First-principles data

BiIn2Sb3Te9 (P1) was studied in r2SCAN-L, where its electronic density of states near the Fermi level (within about 0.4 eV) equals 0.234 states/eV per atom.

Within WC, LaNiPt<sub>4</sub> (P6/mmm) is found to have a mean atomic volume of 17.5 Å3/atom.

The (100) surface of Fe4Pt4Ni (I4/mmm) (8.1 Å film) was studied in r²SCAN, where its work function φ equals 4.64 eV.

The Nb<sub>Hf</sub> defect (12-fold site) in As<sub>2</sub>GeHf<sub>6</sub> (P31m) (1 in 18) was studied in HSE12s, where its electronic density of states near the Fermi level (within about 0.4 eV) equals 0.406 states/eV per atom.

The (100) face of Cd<sub>4</sub>STe<sub>4</sub>Zn (Imm2) (6.7 Å film) was studied in r²SCAN (remark: doubtful: it includes the strain energy of another functional's geometry), where its surface energy per unit area equals 0.32 J m⁻².

Within r²SCAN, the neutral Te<sub>Ga</sub> defect in Ga<sub>2</sub>SiTe (I-42d) (64-atom cell) is found to have a largest atomic shift in the host crystal of 0.486 angstrom.

Within MACE-MPA-0 (machine-learned potential), Y4ZnAl3 (P4/mmm) is found to have a Voigt–Reuss–Hill shear modulus of 36.12 GPa, a VRH-averaged elastic modulus E of 90.86 GPa, a second-order elastic constant C<sub>11</sub> of 92.02 GPa, a second-order elastic constant C<sub>12</sub> of 45.45 GPa, a second-order elastic constant C<sub>13</sub> of 51.00 GPa and a second-order elastic constant C<sub>33</sub> of 83.32 GPa.

BCPdY (P4/nmm) was studied in GGA-PBEsol (remark: without LO-TO splitting), where its highest optical phonon frequency at Γ equals 1168 cm^-1.